When a vacancy on In's site in bixbyite In2O3 (Ia-3) (C2-symmetric In site, charge -3, no free-carrier scattering, 1e20 defects/cm³) is calculated with HSE06 (partly with r²SCAN force constants) + T-matrix and Boltzmann transport (remark: the same calculation in r2SCAN missed its lab check on dopants that give free carriers; the defect's scattering is probably a little low; the change in the bonds probably reaches beyond the atoms calculated; a lower structure may have been missed; this charge state may not be the stable one), the ⟨τ_ph-def⁻¹⟩ at 0.5 THz is 0.14 ns⁻¹, the ⟨τ_ph-def⁻¹⟩ at 1 THz is 2.1 ns⁻¹, the ⟨τ_ph-def⁻¹⟩ at 1.5 THz is 10 ns⁻¹, the ⟨τ_ph-def⁻¹⟩ at 2 THz is 33 ns⁻¹, the ⟨τ_ph-def⁻¹⟩ at 3 THz is 94 ns⁻¹ and the ⟨τ_ph-def⁻¹⟩ at 4 THz is 110 ns⁻¹. When interstitial Si in α-Al2O3 (R-3c) (charge +4, no free-carrier scattering, 1e20 defects/cm³) is calculated with PBEsol (partly with r²SCAN force constants) + T-matrix and Boltzmann transport (remark: the same calculation in r2SCAN missed its lab check on dopants that give free carriers; the defect's scattering is probably a little low), the ⟨τ_ph-def⁻¹⟩ at 2 THz is 3.0 ns⁻¹, the ⟨τ_ph-def⁻¹⟩ at 3 THz is 16 ns⁻¹, the ⟨τ_ph-def⁻¹⟩ at 4 THz is 51 ns⁻¹, the ⟨τ_ph-def⁻¹⟩ at 6 THz is 330 ns⁻¹, the ⟨τ_ph-def⁻¹⟩ at 8 THz is 250 ns⁻¹ and the ⟨τ_ph-def⁻¹⟩ at 12 THz is 280 ns⁻¹. We ran HSE06 (partly with r²SCAN force constants) + T-matrix and Boltzmann transport on a Zn-for-In substitution in wurtzite indium mononitride (P63mc) ([defect] = 1×10²⁰ cm⁻³, q = -1, ignoring scattering from mobile carriers) (remark: the same calculation in r2SCAN missed its lab check on dopants that give free carriers; the defect's scattering is probably a little low) and found that its ⟨τ_ph-def⁻¹⟩ at 0.5 THz is 0.0052 ns⁻¹, its ⟨τ_ph-def⁻¹⟩ at 1 THz is 0.088 ns⁻¹, its ⟨τ_ph-def⁻¹⟩ at 1.5 THz is 0.47 ns⁻¹, its ⟨τ_ph-def⁻¹⟩ at 2 THz is 1.6 ns⁻¹, its ⟨τ_ph-def⁻¹⟩ at 3 THz is 23 ns⁻¹ and its ⟨τ_ph-def⁻¹⟩ at 4 THz is 24 ns⁻¹. We ran r²SCAN + T-matrix and Boltzmann transport on Sc on In's site in zinc-blende InP (F-43m) (neutral, 1e20 defects/cm³) (remark: this method missed its lab check) and found that its ⟨τ_ph-def⁻¹⟩ at 0.5 THz is 0.070 ns⁻¹, its ⟨τ_ph-def⁻¹⟩ at 1 THz is 1.5 ns⁻¹, its ⟨τ_ph-def⁻¹⟩ at 1.5 THz is 12 ns⁻¹, its ⟨τ_ph-def⁻¹⟩ at 2 THz is 31 ns⁻¹ and its ⟨τ_ph-def⁻¹⟩ at 3 THz is 77 ns⁻¹. When O in an interstitial position in cubic gallium monophosphide ([defect] = 1×10²⁰ cm⁻³, q = -2, ignoring scattering from mobile carriers) is calculated with HSE06 (partly with r²SCAN force constants) + T-matrix and Boltzmann transport (remark: the same calculation in r2SCAN missed its lab check on dopants that give free carriers; the defect's scattering is probably a little low), the ⟨τ_ph-def⁻¹⟩ at 0.5 THz is 0.022 ns⁻¹, the ⟨τ_ph-def⁻¹⟩ at 1 THz is 0.40 ns⁻¹, the ⟨τ_ph-def⁻¹⟩ at 1.5 THz is 2.7 ns⁻¹, the ⟨τ_ph-def⁻¹⟩ at 2 THz is 18 ns⁻¹ and the ⟨τ_ph-def⁻¹⟩ at 3 THz is 91 ns⁻¹. We ran r²SCAN + T-matrix and Boltzmann transport on a Ge-for-Zn substitution in IGZO (R3m) (ordered approximant, net defect charge +2 e, 1×10²⁶ defects/m³, e-ph scattering omitted) (remark: this method missed its lab check on dopants that give free carriers; the defect's scattering is probably a little low; the real, disordered material conducts heat much less well) and found that its ⟨τ_ph-def⁻¹⟩ at 0.5 THz is 0.029 ns⁻¹, its ⟨τ_ph-def⁻¹⟩ at 1 THz is 0.53 ns⁻¹, its ⟨τ_ph-def⁻¹⟩ at 1.5 THz is 3.7 ns⁻¹, its ⟨τ_ph-def⁻¹⟩ at 2 THz is 28 ns⁻¹, its ⟨τ_ph-def⁻¹⟩ at 3 THz is 42 ns⁻¹ and its ⟨τ_ph-def⁻¹⟩ at 4 THz is 61 ns⁻¹. We ran PBEsol (partly with r²SCAN force constants) + T-matrix and Boltzmann transport on a S-for-O substitution in B4 zinc monoxide (neutral, defect concentration 1 × 10²⁰ cm⁻³) (remark: the same calculation in r2SCAN missed its lab check) and found that its ⟨τ_ph-def⁻¹⟩ at 1.5 THz is 1.6 ns⁻¹, its ⟨τ_ph-def⁻¹⟩ at 2 THz is 12 ns⁻¹, its ⟨τ_ph-def⁻¹⟩ at 3 THz is 32 ns⁻¹ and its ⟨τ_ph-def⁻¹⟩ at 4 THz is 26 ns⁻¹. When As on B's site in zinc-blende BP (F-43m) (charge +2, no free-carrier scattering, 1e20 defects/cm³) is calculated with PBEsol (partly with r²SCAN force constants) + T-matrix and Boltzmann transport (remark: the same calculation in r2SCAN missed its lab check on dopants that give free carriers; from a small supercell, whose images affect the defect strongly), the ⟨τ_ph-def⁻¹⟩ at 1.5 THz is 0.20 ns⁻¹, the ⟨τ_ph-def⁻¹⟩ at 2 THz is 0.74 ns⁻¹, the ⟨τ_ph-def⁻¹⟩ at 3 THz is 6.5 ns⁻¹, the ⟨τ_ph-def⁻¹⟩ at 4 THz is 72 ns⁻¹, the ⟨τ_ph-def⁻¹⟩ at 6 THz is 100 ns⁻¹ and the ⟨τ_ph-def⁻¹⟩ at 8 THz is 93 ns⁻¹. We ran PBEsol (partly with r²SCAN force constants) + T-matrix and Boltzmann transport on a Mg-for-Ge substitution in zinc blende GeSi (ordered approximant, net defect charge -2 e, 1×10²⁶ defects/m³, e-ph scattering omitted) (remark: the same calculation in r2SCAN missed its lab check on dopants that give free carriers; the change in the bonds probably reaches beyond the atoms calculated; the real, disordered material conducts heat much less well) and found that its ⟨τ_ph-def⁻¹⟩ at 0.5 THz is 0.051 ns⁻¹, its ⟨τ_ph-def⁻¹⟩ at 1 THz is 0.88 ns⁻¹, its ⟨τ_ph-def⁻¹⟩ at 1.5 THz is 6.3 ns⁻¹, its ⟨τ_ph-def⁻¹⟩ at 2 THz is 83 ns⁻¹, its ⟨τ_ph-def⁻¹⟩ at 3 THz is 80 ns⁻¹ and its ⟨τ_ph-def⁻¹⟩ at 4 THz is 65 ns⁻¹. We ran r²SCAN + T-matrix and Boltzmann transport on a Ba-for-Mg substitution in rock salt magnesium monoxide (neutral, defect concentration 1 × 10²⁰ cm⁻³) (remark: this method missed its lab check) and found that its ⟨τ_ph-def⁻¹⟩ at 2 THz is 4.8 ns⁻¹, its ⟨τ_ph-def⁻¹⟩ at 3 THz is 370 ns⁻¹, its ⟨τ_ph-def⁻¹⟩ at 4 THz is 110 ns⁻¹, its ⟨τ_ph-def⁻¹⟩ at 6 THz is 75 ns⁻¹, its ⟨τ_ph-def⁻¹⟩ at 8 THz is 170 ns⁻¹ and its ⟨τ_ph-def⁻¹⟩ at 12 THz is 250 ns⁻¹. We ran HSE06 (partly with r²SCAN force constants) + T-matrix and Boltzmann transport on H on As's site in zinc-blende AlAs (F-43m) (charge +2, H relaxed off the site, no free-carrier scattering, 1e20 defects/cm³) (remark: the same calculation in r2SCAN missed its lab check on dopants that give free carriers; the defect's scattering is probably a little low) and found that its ⟨τ_ph-def⁻¹⟩ at 0.5 THz is 0.11 ns⁻¹, its ⟨τ_ph-def⁻¹⟩ at 1 THz is 1.9 ns⁻¹, its ⟨τ_ph-def⁻¹⟩ at 1.5 THz is 12 ns⁻¹, its ⟨τ_ph-def⁻¹⟩ at 2 THz is 66 ns⁻¹, its ⟨τ_ph-def⁻¹⟩ at 3 THz is 110 ns⁻¹ and its ⟨τ_ph-def⁻¹⟩ at 4 THz is 110 ns⁻¹. We ran r²SCAN + T-matrix and Boltzmann transport on a vacancy on the O sublattice of monoclinic gallium sesquioxide (neutral defects on four-coordinate oxygen sites, 1 × 10^20 per cm³) (remark: this method missed its lab check; a lower structure may have been missed; this charge state may not be the stable one) and found that its ⟨τ_ph-def⁻¹⟩ at 1.5 THz is 5.8 ns⁻¹, its ⟨τ_ph-def⁻¹⟩ at 2 THz is 60 ns⁻¹, its ⟨τ_ph-def⁻¹⟩ at 3 THz is 99 ns⁻¹, its ⟨τ_ph-def⁻¹⟩ at 4 THz is 67 ns⁻¹ and its ⟨τ_ph-def⁻¹⟩ at 6 THz is 50 ns⁻¹. We ran r²SCAN + T-matrix and Boltzmann transport on Cr on Al's site in wurtzite AlN (P63mc) (charge +1, 2 unpaired electrons, no free-carrier scattering, 1e20 defects/cm³) (remark: this method missed its lab check on dopants that give free carriers; the defect's scattering is probably a little low; leaves out scattering by the defect's spin or reorientation) and found that its ⟨τ_ph-def⁻¹⟩ at 2 THz is 0.22 ns⁻¹, its ⟨τ_ph-def⁻¹⟩ at 3 THz is 1.3 ns⁻¹, its ⟨τ_ph-def⁻¹⟩ at 4 THz is 6.3 ns⁻¹, its ⟨τ_ph-def⁻¹⟩ at 6 THz is 100 ns⁻¹, its ⟨τ_ph-def⁻¹⟩ at 8 THz is 65 ns⁻¹ and its ⟨τ_ph-def⁻¹⟩ at 12 THz is 56 ns⁻¹. We ran r²SCAN + T-matrix and Boltzmann transport on C on Ga's site in zinc-blende GaAs (F-43m) (charge -1, no free-carrier scattering, 1e20 defects/cm³) (remark: this method missed its lab check on dopants that give free carriers; the defect's scattering is probably a little low) and found that its ⟨τ_ph-def⁻¹⟩ at 0.5 THz is 0.14 ns⁻¹, its ⟨τ_ph-def⁻¹⟩ at 1 THz is 3.0 ns⁻¹, its ⟨τ_ph-def⁻¹⟩ at 1.5 THz is 26 ns⁻¹, its ⟨τ_ph-def⁻¹⟩ at 2 THz is 63 ns⁻¹, its ⟨τ_ph-def⁻¹⟩ at 3 THz is 45 ns⁻¹ and its ⟨τ_ph-def⁻¹⟩ at 4 THz is 68 ns⁻¹. When Ni on C's site in 4H-SiC (P63mc) (4H polytype, quasi-cubic (k) C site, neutral, 1e20 defects/cm³) is calculated with PBEsol (partly with r²SCAN force constants) + T-matrix and Boltzmann transport (remark: the same calculation in r2SCAN missed its lab check; from a small supercell, whose images affect the defect strongly), the ⟨τ_ph-def⁻¹⟩ at 2 THz is 3.8 ns⁻¹, the ⟨τ_ph-def⁻¹⟩ at 3 THz is 49 ns⁻¹, the ⟨τ_ph-def⁻¹⟩ at 4 THz is 380 ns⁻¹, the ⟨τ_ph-def⁻¹⟩ at 6 THz is 220 ns⁻¹, the ⟨τ_ph-def⁻¹⟩ at 8 THz is 160 ns⁻¹ and the ⟨τ_ph-def⁻¹⟩ at 12 THz is 150 ns⁻¹. When a N-for-As substitution in zinc blende indium monoarsenide (F-43m) (neutral, defect concentration 1 × 10²⁰ cm⁻³) is calculated with r²SCAN + T-matrix and Boltzmann transport (remark: this method missed its lab check; the host's gap nearly or wholly closes in this functional), the ⟨τ_ph-def⁻¹⟩ at 0.5 THz is 0.032 ns⁻¹, the ⟨τ_ph-def⁻¹⟩ at 1 THz is 1.4 ns⁻¹, the ⟨τ_ph-def⁻¹⟩ at 1.5 THz is 22 ns⁻¹ and the ⟨τ_ph-def⁻¹⟩ at 2 THz is 73 ns⁻¹. When Pt on a lattice site in α-germanium (neutral, defect concentration 1 × 10²⁰ cm⁻³) is calculated with HSE06 (partly with r²SCAN force constants) + T-matrix and Boltzmann transport (remark: the same calculation in r2SCAN missed its lab check; rough, as its electronic state depends on the k-points; rough, as an atom is too loosely held to be harmonic; the force constants are rough), the ⟨τ_ph-def⁻¹⟩ at 0.5 THz is 69 ns⁻¹, the ⟨τ_ph-def⁻¹⟩ at 1 THz is 24 ns⁻¹, the ⟨τ_ph-def⁻¹⟩ at 1.5 THz is 37 ns⁻¹, the ⟨τ_ph-def⁻¹⟩ at 2 THz is 110 ns⁻¹, the ⟨τ_ph-def⁻¹⟩ at 3 THz is 82 ns⁻¹ and the ⟨τ_ph-def⁻¹⟩ at 4 THz is 31 ns⁻¹. When Li in an interstitial position in wurtzite gallium mononitride (P63mc) ([defect] = 1×10²⁰ cm⁻³, q = +1, ignoring scattering from mobile carriers) is calculated with PBEsol (partly with r²SCAN force constants) + T-matrix and Boltzmann transport (remark: the same calculation in r2SCAN missed its lab check on dopants that give free carriers; the defect's scattering is probably a little low), the ⟨τ_ph-def⁻¹⟩ at 1 THz is 0.023 ns⁻¹, the ⟨τ_ph-def⁻¹⟩ at 1.5 THz is 0.12 ns⁻¹, the ⟨τ_ph-def⁻¹⟩ at 2 THz is 0.42 ns⁻¹, the ⟨τ_ph-def⁻¹⟩ at 3 THz is 2.8 ns⁻¹, the ⟨τ_ph-def⁻¹⟩ at 4 THz is 22 ns⁻¹ and the ⟨τ_ph-def⁻¹⟩ at 6 THz is 56 ns⁻¹. We ran PBEsol (partly with r²SCAN force constants) + T-matrix and Boltzmann transport on an O-for-As substitution in c-boron monoarsenide (q = +1, O relaxed off-site, no electron–phonon scattering, defect density 1e20 cm⁻³) (remark: the same calculation in r2SCAN missed its lab check on dopants that give free carriers; from a small supercell, whose images affect the defect strongly) and found that its ⟨τ_ph-def⁻¹⟩ at 1.5 THz is 1.7 ns⁻¹, its ⟨τ_ph-def⁻¹⟩ at 2 THz is 5.6 ns⁻¹, its ⟨τ_ph-def⁻¹⟩ at 3 THz is 36 ns⁻¹, its ⟨τ_ph-def⁻¹⟩ at 4 THz is 110 ns⁻¹, its ⟨τ_ph-def⁻¹⟩ at 6 THz is 110 ns⁻¹ and its ⟨τ_ph-def⁻¹⟩ at 8 THz is 97 ns⁻¹. When an As-for-Al substitution in zinc blende aluminum monophosphide (neutral, defect concentration 1 × 10²⁰ cm⁻³) is calculated with HSE06 (partly with r²SCAN force constants) + T-matrix and Boltzmann transport (remark: the same calculation in r2SCAN missed its lab check; from a small supercell, whose images affect the defect strongly), the ⟨τ_ph-def⁻¹⟩ at 1 THz is 1.5 ns⁻¹, the ⟨τ_ph-def⁻¹⟩ at 1.5 THz is 11 ns⁻¹, the ⟨τ_ph-def⁻¹⟩ at 2 THz is 87 ns⁻¹, the ⟨τ_ph-def⁻¹⟩ at 3 THz is 220 ns⁻¹, the ⟨τ_ph-def⁻¹⟩ at 4 THz is 130 ns⁻¹ and the ⟨τ_ph-def⁻¹⟩ at 6 THz is 66 ns⁻¹. When a F-for-O substitution in monoclinic hafnium(IV) oxide (1×10²⁰ defects per cm³ on 3-coordinated O sites, each of charge +1, excluding phonon scattering by free carriers) is calculated with HSE06 (partly with r²SCAN force constants) + T-matrix and Boltzmann transport (remark: the same calculation in r2SCAN missed its lab check on dopants that give free carriers; the defect's scattering is probably a little low; the host's anharmonic force constants fit less well than usual), the ⟨τ_ph-def⁻¹⟩ at 1.5 THz is 0.37 ns⁻¹, the ⟨τ_ph-def⁻¹⟩ at 2 THz is 1.3 ns⁻¹, the ⟨τ_ph-def⁻¹⟩ at 3 THz is 7.7 ns⁻¹, the ⟨τ_ph-def⁻¹⟩ at 4 THz is 19 ns⁻¹, the ⟨τ_ph-def⁻¹⟩ at 6 THz is 36 ns⁻¹ and the ⟨τ_ph-def⁻¹⟩ at 8 THz is 53 ns⁻¹. We ran PBEsol (partly with r²SCAN force constants) + T-matrix and Boltzmann transport on an As-for-Al substitution in B3 aluminium antimonide (neutral, defect concentration 1 × 10²⁰ cm⁻³) (remark: the same calculation in r2SCAN missed its lab check; from a small supercell, whose images affect the defect strongly) and found that its ⟨τ_ph-def⁻¹⟩ at 0.5 THz is 0.39 ns⁻¹, its ⟨τ_ph-def⁻¹⟩ at 1 THz is 15 ns⁻¹, its ⟨τ_ph-def⁻¹⟩ at 1.5 THz is 120 ns⁻¹, its ⟨τ_ph-def⁻¹⟩ at 2 THz is 46 ns⁻¹ and its ⟨τ_ph-def⁻¹⟩ at 3 THz is 16 ns⁻¹. When a Ti-for-Si substitution in beta-trisilicon tetranitride (P63/m) (neutral, defect concentration 1 × 10²⁰ cm⁻³) is calculated with r²SCAN + T-matrix and Boltzmann transport (remark: this method missed its lab check; this method makes the pure crystal's conductivity far too high), the ⟨τ_ph-def⁻¹⟩ at 2 THz is 0.64 ns⁻¹, the ⟨τ_ph-def⁻¹⟩ at 3 THz is 8.4 ns⁻¹, the ⟨τ_ph-def⁻¹⟩ at 4 THz is 19 ns⁻¹, the ⟨τ_ph-def⁻¹⟩ at 6 THz is 150 ns⁻¹, the ⟨τ_ph-def⁻¹⟩ at 8 THz is 120 ns⁻¹ and the ⟨τ_ph-def⁻¹⟩ at 12 THz is 94 ns⁻¹. We ran PBEsol (partly with r²SCAN force constants) + T-matrix and Boltzmann transport on Cu on a lattice site in diamond (carbon) (defect conc. 1E20/cm3, q = -1, 2 unpaired e⁻, excl. free-carrier scattering) (remark: the same calculation in r2SCAN missed its lab check on dopants that give free carriers; leaves out scattering by the defect's spin or reorientation; rough, as its spin state depends on the k-points) and found that its ⟨τ_ph-def⁻¹⟩ at 4 THz is 7.3 ns⁻¹, its ⟨τ_ph-def⁻¹⟩ at 6 THz is 480 ns⁻¹, its ⟨τ_ph-def⁻¹⟩ at 8 THz is 410 ns⁻¹, its ⟨τ_ph-def⁻¹⟩ at 12 THz is 190 ns⁻¹, its ⟨τ_ph-def⁻¹⟩ at 16 THz is 150 ns⁻¹ and its ⟨τ_ph-def⁻¹⟩ at 24 THz is 120 ns⁻¹. When H in an interstitial position in diamond cubic elemental silicon (Fd-3m) ([defect] = 1×10²⁰ cm⁻³, q = -1, ignoring scattering from mobile carriers) is calculated with PBEsol (partly with r²SCAN force constants) + T-matrix and Boltzmann transport (remark: the same calculation in r2SCAN missed its lab check on dopants that give free carriers; from a small supercell, whose images affect the defect strongly), the ⟨τ_ph-def⁻¹⟩ at 1 THz is 0.032 ns⁻¹, the ⟨τ_ph-def⁻¹⟩ at 1.5 THz is 0.19 ns⁻¹, the ⟨τ_ph-def⁻¹⟩ at 2 THz is 0.87 ns⁻¹, the ⟨τ_ph-def⁻¹⟩ at 3 THz is 110 ns⁻¹, the ⟨τ_ph-def⁻¹⟩ at 4 THz is 67 ns⁻¹ and the ⟨τ_ph-def⁻¹⟩ at 6 THz is 51 ns⁻¹. When a Ge-for-Sn substitution in tetragonal rutile tin(IV) oxide (neutral, defect concentration 1 × 10²⁰ cm⁻³) is calculated with r²SCAN + T-matrix and Boltzmann transport (remark: this method missed its lab check), the ⟨τ_ph-def⁻¹⟩ at 1.5 THz is 0.31 ns⁻¹, the ⟨τ_ph-def⁻¹⟩ at 2 THz is 1.0 ns⁻¹, the ⟨τ_ph-def⁻¹⟩ at 3 THz is 7.0 ns⁻¹, the ⟨τ_ph-def⁻¹⟩ at 4 THz is 28 ns⁻¹, the ⟨τ_ph-def⁻¹⟩ at 6 THz is 41 ns⁻¹ and the ⟨τ_ph-def⁻¹⟩ at 8 THz is 71 ns⁻¹. We ran HSE06 (partly with r²SCAN force constants) + T-matrix and Boltzmann transport on a Cr-for-Be substitution in wurtzite beryllium monoxide (P63mc) (defect conc. 1E20/cm3, q = -1, 5 unpaired e⁻, excl. free-carrier scattering) (remark: the same calculation in r2SCAN missed its lab check on dopants that give free carriers; the defect's scattering is probably a little low; leaves out scattering by the defect's spin or reorientation) and found that its ⟨τ_ph-def⁻¹⟩ at 3 THz is 11 ns⁻¹, its ⟨τ_ph-def⁻¹⟩ at 4 THz is 460 ns⁻¹, its ⟨τ_ph-def⁻¹⟩ at 6 THz is 61 ns⁻¹, its ⟨τ_ph-def⁻¹⟩ at 8 THz is 63 ns⁻¹, its ⟨τ_ph-def⁻¹⟩ at 12 THz is 120 ns⁻¹ and its ⟨τ_ph-def⁻¹⟩ at 16 THz is 150 ns⁻¹. When As on B's site in BN (F-43m) (charge +1, 1 unpaired electron, no free-carrier scattering, 1e20 defects/cm³) is calculated with HSE06 (partly with r²SCAN force constants) + T-matrix and Boltzmann transport (remark: the same calculation in r2SCAN missed its lab check on dopants that give free carriers; the defect's scattering is probably a little low; leaves out scattering by the defect's spin or reorientation; from a small supercell, whose images affect the defect strongly), the ⟨τ_ph-def⁻¹⟩ at 3 THz is 0.89 ns⁻¹, the ⟨τ_ph-def⁻¹⟩ at 4 THz is 3.6 ns⁻¹, the ⟨τ_ph-def⁻¹⟩ at 6 THz is 54 ns⁻¹, the ⟨τ_ph-def⁻¹⟩ at 8 THz is 610 ns⁻¹, the ⟨τ_ph-def⁻¹⟩ at 12 THz is 120 ns⁻¹ and the ⟨τ_ph-def⁻¹⟩ at 16 THz is 120 ns⁻¹.